Crystal, Symmetry, System, Method, Remark, Electron affinity [eV], experimental value
Au2O3, Fdd2, "(010) surface, 6.4 Å film", PBEsol, -, 6.43, -
SnGeSSe3, Cm, "2D form, 4-layer stack", PBE+D3(BJ), doubtful, 5.81, -
MgZnSe2, P3m1, "(11-20) surface, 6.2 Å film", PBE, -, 3.51, -
GeSi3(11-20) surface, R3m, 7.8-Å-thick slab passivated with hydrogen, PBE0@PBE, -, 2.90, -
CdZnSeTe(11-20) surface, R3m, film thickness 15.3 Å, revPBE+D3, -, 3.90, -
2H-SiC(10-10) surface, -, 5.3-Å-thick slab passivated with hydrogen, HSE06@PBE, -, 1.24, -
LiAlS2, P3m1, "(11-20) surface, 9.4 Å film", PBEsol+D3, -, 3.65, -
tetragonal SrHfO3, I4/mcm, "(100) surface, 5.7 Å film", PBEsol, -, 1.62, -
maslovite (PtBiTe), -, "(001) face, film thickness 6.8 Å", PBE, -, 4.32, -
GaAlO3(11-20) surface, R-3, film thickness 7.3 Å, PBEsol, -, 4.71, -
vacancy-ordered double perovskite K2PtBr6(111) surface, -, film thickness 18.3 Å, PW91, -, 5.13, -
alpha-V2O5, Pmmn, "sheet, 1 layer", LDA, -, 6.98, V2O5 (Pmmn): electron affinity 6.46 eV
SnGeSeTe, P21/m, "2D form, 1L", HSE06@PBE, doubtful, 3.20, -
NbN, I41md, "(110) surface, 7.1 Å film", PBEsol, -, 2.76, -
beta-GaS, P63/mmc, "sheet, 1 layer", PBE0@PBE, -, 3.13, -
Cd2PCl, -, "slab cut parallel to the (11-20) plane, about 9 Å thick, orientation given in the ordered crystal's axes, with bismuth in place of the outermost phosphorus", r²SCAN+D3(BJ), -, 3.92, -
Hf2SSe3, Pm, "sheet, 1 layer", HSE06@PBE, -, 4.67, -
niningerite (MgS), -, "(001) face, film thickness 7.8 Å", BLYP, -, 2.64, -
H2Cd2O2BrCl, P3m1, "(11-20) surface, 9.2 Å film", r2SCAN, -, 3.86, -
GeBi2SeTe3, R3m, "sheet, 1 layer", HSE06, "doubtful: the step to a band edge, which was taken from another method's bands, may not hold here", 4.36, -
Al2NP(11-20) surface, R3m, film thickness 6.9 Å, rSCAN, -, 3.78, -
rutile GeO2(101) surface, -, film thickness 7.2 Å, HSE06@PBE, -, 5.97, -
Cd2SeTe(11-20) surface, P3m1, film thickness 6.8 Å, PBE, -, 3.96, -
Hf3TiO8, Immm, "(001) surface, 10.0 Å film", LDA, -, 5.60, -
In2GaPAs2(010) surface, Cm, film thickness 4.2 Å, PBE0@PBE, -, 3.00, -
α-PbO2-type SnO2(001) surface, -, film thickness 5.3 Å, r2SCAN, -, 6.47, "SnO2 (rutile, P42/mnm): electron affinity 4.5 eV (approximate, from conduction band minimum versus vacuum)"
SrZn2AsSb(11-20) surface, P3m1, film thickness 6.5 Å, r2SCAN, -, 3.06, -
rock-salt MgO(110) surface, -, film thickness 15.0 Å, PBE, -, 2.54, MgO (Fm-3m): electron affinity 1 eV
HgI2-type ZnCl2, -, "2D form, 2-layer stack", PBE+D3(BJ), -, 3.62, -
α-quartz SiO2, P3221, "(0001) surface, 7.3 Å film", PBEsol, -, 4.92, "SiO2 (amorphous): electron affinity 0.9 eV (300 K, approximate)"
CdZnTe2(11-20) surface, R3m, film thickness 4.4 Å, PBE, -, 2.76, -
SnSSe, -, "neutral V_{Sn} (next to 4 S and 2 Se) in a sheet, 27-atom host supercell", RPBE, doubtful, 4.79, -